According to r2SCAN on r2SCAN+rVV10 geometries, the reaction Zr-O + H2S → Zr-SH + H-O of one molecule with one Zr-O bond in vitreous ZrO2 (at one 2.04 Å bond picked as typical, with the attacked Zr bonded to 6 O, and the leaving O to 3 Zr at angles of 106° and 142° to the bond) (remark: not checked against measurements; a learned potential made the glass; other bonds change too; the search is unsure in glasses with a metal) has an initial-state energy (molecule next to the bond) referenced to the free gas and the bare glass of 2.65 eV.
According to r2SCAN on r2SCAN+rVV10 geometries, the reaction Nb-O + CH3OH → Nb-OCH3 + H-O of one molecule with one Nb-O bond in vitreous Nb2O5 (at one 1.83 Å bond picked as typical, with the attacked Nb bonded to 5 O, and the leaving O to 2 Nb at an angle of 136° to the bond) (remark: not checked against measurements; a learned potential made the glass; other bonds change too; the search is unsure in glasses with a metal; includes a lasting rearrangement of the glass) has an initial-state energy (molecule next to the bond) referenced to the free gas and the bare glass of 0.10 eV.
According to r2SCAN+rVV10, the reaction Al-O + H2 → Al-H + H-O of one molecule with one Al-O bond in vitreous Al2SiO5 (at one 1.87 Å bond picked as typical, with the attacked Al bonded to 5 O, and the leaving O to 4 Al at angles of 84°, 123° and 138° to the bond) (remark: not checked against measurements; a learned potential made the glass; the search is unsure in glasses with a metal) has an initial-state energy (molecule next to the bond) referenced to the free gas and the bare glass of 0.23 eV.
At the PBE0-D3(BJ) on r2SCAN+rVV10 geometries level, the reaction Mg-O + NH3 → Mg-NH2 + H-O of one molecule with one Mg-O bond in vitreous CaMgSi2O6 (at one 1.97 Å bond picked for a low product, with the attacked Mg bonded to 4 O, and the leaving O to 1 Si and 2 Mg at angles of 112° and 125° to the bond) (remark: not checked against measurements; a learned potential made the glass; other bonds change too; the search is unsure in glasses with a metal) shows an initial-state energy (molecule next to the bond) referenced to the free gas and the bare glass of -0.51 eV.
According to r2SCAN+rVV10, the reaction Ge-S + H2S → Ge-SH + H-S of one molecule with one Ge-S bond in vitreous GeS2 (at one 2.14 Å bond picked for a low transition state, with the attacked Ge bonded to 3 S, and the leaving S to 2 Ge at an angle of 100° to the bond) (remark: not checked against measurements; a learned potential made the glass) has an initial-state energy (molecule next to the bond) referenced to the free gas and the bare glass of -1.12 eV.
At the r2SCAN+rVV10 level, the reaction Si-OH + H2S → Si-SH + H2O of one molecule with one Si-OH bond in amorphous SiO2 containing one OH for every six silicon atoms (simulated as Si36O75H6) (at one 1.61 Å bond picked for a low transition state, with the attacked Si bonded to 4 O, and the leaving O to 1 H and 1 Si at an angle of 125° to the bond) (remark: not checked against measurements; the glass is a bond-switching model) shows an initial-state energy (molecule next to the bond) referenced to the free gas and the bare glass of -0.42 eV.
At the PBE0-D3(BJ) on r2SCAN+rVV10 geometries level, the reaction Si-O + NH3 → Si-NH2 + H-O of one molecule with one Si-O bond in low-density non-crystalline SiO2 (at one 1.61 Å bond picked as typical, with the attacked Si bonded to 4 O, and the leaving O to 2 Si at an angle of 146° to the bond) (remark: not checked against measurements; the glass is a bond-switching model; the starting state may be no true minimum) shows an initial-state energy (molecule next to the bond) referenced to the free gas and the bare glass of -0.42 eV.
At the PBE0-D3(BJ) on r2SCAN+rVV10 geometries level, the reaction Sn-O + NH3 → Sn-NH2 + H-O of one molecule with one Sn-O bond in vitreous SnO2 (at one 2.05 Å bond picked for a low transition state, with the attacked Sn bonded to 5 O, and the leaving O to 3 Sn at angles of 106° and 126° to the bond) (remark: not checked against measurements; a learned potential made the glass; other bonds change too; the search is unsure in glasses with a metal) shows an initial-state energy (molecule next to the bond) referenced to the free gas and the bare glass of -0.54 eV.
According to r2SCAN on r2SCAN+rVV10 geometries, the reaction Al-O + H2 → Al-H + H-O of one molecule with one Al-O bond in amorphous HfAl2O5 (at one 1.79 Å bond picked as typical, with the attacked Al bonded to 4 O, and the leaving O to 2 Al and 2 Hf at angles of 107°, 109° and 110° to the bond) (remark: not checked against measurements; a learned potential made the glass; other bonds change too; the search is unsure in glasses with a metal) has an initial-state energy (molecule next to the bond) referenced to the free gas and the bare glass of 1.74 eV.
At the rev-vdW-DF2 on r2SCAN+rVV10 geometries level, the reaction Hf-O + H2S → Hf-SH + H-O of one molecule with one Hf-O bond in vitreous HfSiO4 (at one 2 Å bond picked for a low transition state, with the attacked Hf bonded to 6 O, and the leaving O to 1 Si and 1 Hf at an angle of 164° to the bond) (remark: not checked against measurements; a learned potential made the glass; other bonds change too; the search is unsure in glasses with a metal) shows an initial-state energy (molecule next to the bond) referenced to the free gas and the bare glass of -0.85 eV.
At the r2SCAN+rVV10 level, the reaction Si-H + HBr → Si-Br + H2 of one molecule with one Si-H bond in hydrogenated amorphous silicon carbide (SiC:H) with 42% H (modelled as Si40C44H60) (at one 1.49 Å bond picked for a low transition state, with the attacked Si bonded to 1 H and 3 C, and the leaving H to 1 Si) (remark: not checked against measurements; the glass is a bond-switching model) shows an initial-state energy (molecule next to the bond) referenced to the free gas and the bare glass of -0.01 eV.
At the r2SCAN on r2SCAN+rVV10 geometries level, the reaction In-O + H2 → In-H + H-O of one molecule with one In-O bond in vitreous InGaZnO4 (at one 2.26 Å bond picked as typical, with the attacked In bonded to 6 O, and the leaving O to 2 Zn and 2 In at angles of 90°, 99° and 132° to the bond) (remark: not checked against measurements; a learned potential made the glass; the search is unsure in glasses with a metal) shows an initial-state energy (molecule next to the bond) referenced to the free gas and the bare glass of 0.98 eV.
At the r2SCAN on r2SCAN+rVV10 geometries level, the reaction P=O + H2 → P(H)-OH of one molecule with one P=O bond in phosphosilicate glass with one P to eight Si (modelled as Si32P4O74) (at one 1.45 Å bond picked as typical, with the attacked P bonded to O at 1.45, O at 1.57, O at 1.57 and O at 1.58 Å, and the double bond's O to 1 P) (remark: not checked against measurements; the glass is a bond-switching model) shows an initial-state energy (molecule next to the bond) referenced to the free gas and the bare glass of -0.03 eV.
At the PBE0-D3(BJ) on r2SCAN+rVV10 geometries level, the reaction Si-N + H2S → Si-SH + H-N of one molecule with one Si-N bond in vitreous Si2N2O (at one 1.73 Å bond picked as typical, with the attacked Si bonded to 1 O and 3 N, and the leaving N to 3 Si at angles of 108° and 111° to the bond) (remark: not checked against measurements; a learned potential made the glass) shows an initial-state energy (molecule next to the bond) referenced to the free gas and the bare glass of -0.09 eV.
At the PBE0-D3(BJ) on r2SCAN+rVV10 geometries level, the reaction Si-O + H2S → Si-SH + H-O of one molecule with one Si-O bond in B- and P-doped silica glass with B:P:Si = 3:2:14 (simulated as Si28B6P4O75) (at one 1.66 Å bond picked for a low transition state, with the attacked Si bonded to 4 O, and the leaving O to 1 P and 1 Si at an angle of 123° to the bond) (remark: not checked against measurements; the glass is a bond-switching model; other bonds change too; includes a lasting rearrangement of the glass) shows an initial-state energy (molecule next to the bond) referenced to the free gas and the bare glass of -0.26 eV.
According to r2SCAN on r2SCAN+rVV10 geometries, the reaction Al-O + NH3 → Al-NH2 + H-O of one molecule with one Al-O bond in vitreous LaAlO3 (at one 1.81 Å bond picked as typical, with the attacked Al bonded to 4 O, and the leaving O to 2 Al and 2 La at angles of 94°, 97° and 158° to the bond) (remark: not checked against measurements; a learned potential made the glass; other bonds change too; the search is unsure in glasses with a metal) has an initial-state energy (molecule next to the bond) referenced to the free gas and the bare glass of 0.75 eV.